Calculated properties

rhombohedral Nb$_7$Co$_6$ (R-3m, No. 166) (-2% (0001) biaxial strain) was studied in DFT (PBE), where its electronic DOS in a window of about ±0.4 eV centered on the Fermi energy equals 1.071 states/eV per atom.
Within DFT (PBEsol), orthorhombic Ru$_3$NiSi$_8$ (Pmmm, No. 47) (constrained to the Co$_3$NiSi$_8$ lattice) is found to have an electronic DOS in a window of about ±0.4 eV centered on the Fermi energy of 0.331 states/eV per atom.
Within PBE+D3(BJ), orthorhombic TaSnW$_2$S$_8$ (Pmm2, No. 25) is found to have an electronic DOS in a window of about ±0.4 eV centered on the Fermi energy of 0.226 states/eV per atom.
Within DFT-LDA, orthorhombic K$_2$AgF$_4$ (Cmmm, No. 65) (remark: doubtful) is found to have an electronic DOS in a window of about ±0.4 eV centered on the Fermi energy of 0.494 states/eV per atom.